DFT results

| formula | symmetry | case | theory | remark | result |
|---|---|---|---|---|---|
| Ti2NbCo | - | (110) film, approximately 8 Å thick, indexed in the unit cell of the ordered structure | DFT-r2SCAN | - | calculated band gap 0.00 eV |
| CsAgCdTe2 | I-4m2 | (100) surface, 9.1 Å film | DFT-PBEsol | - | EA 3.10 eV |
| (010)-oriented Bi3SbSe6 surface | P21/m, no. 11 | 6.1 Å thick layer | N12 | doubtful: it includes the strain energy of another functional's geometry | specific surface energy 0.25 J/m² |
| (110)-oriented Sn4GeTe5 surface | I4, no. 79 | 13.9 Å thick layer | r2SCAN+SOC | - | EA 3.58 eV |
| Ta2Ge | Pnma | (100) surface, 10.2 Å film | DFT (LDA) | - | electronic density of states near the Fermi level (within about 0.2 eV) 0.605 states/eV per atom |
| HfZrTaSi6 | P2 | W substituting for Ta, 1 in 4 | r2SCAN+SOC | doubtful: it includes the strain energy of another functional's geometry | ΔE_sub 0.67 eV |
| (100)-oriented Sc5Al3 surface | I4/mmm, no. 139 | 8.7 Å thick layer | DFT-PBEsol | - | electronic density of states near the Fermi level (within about 0.2 eV) 1.418 states/eV per atom |
| Sc2InGaO6 | R3, no. 146 | neutral indium monovacancy (V_{In}), 40 atoms/cell | DFT-r2SCAN | - | net spin magnetization integrated over the cell 3 μ_B; largest atomic spin magnetic moment 0.546 μ_B |
| Ta6VRu | I4/mmm | W substituting for V, 1 in 4 | vdW-DF3-opt1 | - | electronic density of states near the Fermi level (within about 0.4 eV) 0.902 states/eV per atom |
| Y2Sc3InN6 | Pm, no. 6 | neutral antisite indium on the scandium sublattice (In_{Sc}) (site 2 of 3), 24-atom cell, chemical potentials of the pure elements | DFT-PBEsol | - | E_form 4.42 eV |
| ZrSn2S5Se | Cm | sheet, 1 layer | DFT-r2SCAN | - | conduction-band effective mass 1.15 m0 |
| Sc2FeAu | P4/mmm, no. 123 | neutral antisite scandium on the iron sublattice (Sc_{Fe}), 32-atom cell, chemical potentials of the pure elements | DFT-HSE06 | doubtful: it includes the strain energy of another functional's geometry | E_form 1.03 eV |
| CaRu2Ga3 | Cmcm | (110) surface, 6.0 Å film | DFT-r2SCAN | - | electronic density of states near the Fermi level (within about 0.2 eV) 0.633 states/eV per atom |
| Y2SnTe4 | C2/m, no. 12 | - | DFT-r2SCAN | - | E_form -1.25 eV/atom |
| YRuAl11 | C2/m, no. 12 | - | DFT-r2SCAN | - | electronic density of states near the Fermi level (within about 0.4 eV) 0.388 states/eV per atom |
| MgLaSi2 | I41/amd, no. 141 | - | DFT-HSE06 | doubtful: it includes the strain energy of another functional's geometry | E_form -0.63 eV/atom |
| (10-10)-oriented HfZr2Co3 surface | P-3m1, no. 164 | 11.5 Å thick layer | DFT-HSE06 | - | electronic density of states near the Fermi level (within about 0.2 eV) 0.388 states/eV per atom; near-EF spin polarization 20.29 %; largest atomic spin magnetic moment 1.710 μ_B |
| BaSrTe2 | R3m, no. 160 | - | DFT-PBEsol | - | average volume per atom 38.9 Å³ per atom |
| Cs2N3Br | P4/mbm, no. 127 | - | MACE-MPA-0 (machine-learned potential) | - | bulk modulus B0 13 GPa |
| (110)-oriented Y4HfRh5 surface | P4/mmm, no. 123 | 7.0 Å thick layer | DFT-HSE06 | - | calculated band gap 0.00 eV |
| Ti4SnTe8 | I-4m2 | neutral Te vacancy (3-fold site), 26-atom cell | DFT-r2SCAN | - | electronic density of states near the Fermi level (within about 0.4 eV) 0.406 states/eV per atom; near-EF spin polarization 58.77 %; net spin magnetization integrated over the cell 7.263 μ_B; largest atomic spin magnetic moment 0.949 μ_B |
| ScNb2Si2 | P4/mbm | (100) surface, 17.1 Å film | BEEF-vdW | - | electronic density of states near the Fermi level (within about 0.2 eV) 0.721 states/eV per atom |
| W3S4Te2 | Cm | - | LC-ωPBE | - | calculated widest gap in the density of states around EF 5.155 eV; calculated E_LUMO − E_HOMO 5.155 eV |
| 1T-NbTe2 | - | substitutional bismuth impurity at the tellurium site (Bi_{Te}), 25% Bi-doped | rVV10 | - | electronic density of states near the Fermi level (within about 0.4 eV) 0.712 states/eV per atom |
| Ti2VSi2 | P4/mbm, no. 127 | - | BLYP | - | electronic density of states near the Fermi level (within about 0.4 eV) 0.662 states/eV per atom |
| NpSeO5 | - | sheet | HSEsol | doubtful | calculated widest gap in the density of states around EF 3.345 eV |
| (100)-oriented Y5Bi4Se surface | I4/m, no. 87 | 9.7 Å thick layer | HISS | doubtful | electronic density of states near the Fermi level (within about 0.2 eV) 0.349 states/eV per atom |
| Ca2AgAl7 | P4mm, no. 99 | neutral aluminum monovacancy (V_{Al}) (site 4 of 5), 40-atom cell, chemical potentials of the pure elements | DFT (LDA) | doubtful: it includes the strain energy of another functional's geometry | E_form 1.68 eV |
| Au2BrI | - | substitutional zinc impurity at the gold site (Zn_{Au}) in a sheet, 12.5% Zn-doped | DFT-PBEsol | - | z_max − z_min of the atomic positions 4.564 Å; average nearest-neighbor distance at the 6-coordinate dopant site 2.648 Å; change in the in-plane area per atom 6.211 % |
| (110)-oriented WIr2Ga surface | P4/mmm, no. 123 | 4.0 Å thick layer | r2SCAN+SOC | - | electronic density of states near the Fermi level (within about 0.2 eV) 0.924 states/eV per atom |
| HfNbS2Te2 | P2/m, no. 10 | sheet, 1-layer | r2SCAN-L | doubtful: it includes the strain energy of another functional's geometry | E_form -1.05 eV/atom |
| Co3AuSb12 | R-3, no. 148 | neutral antisite cobalt on the antimony sublattice (Co_{Sb}) (next to 2 Co), 32-atom cell, chemical potentials of the pure elements | PET-OMat-S (machine-learned potential) | - | E_form 2.21 eV |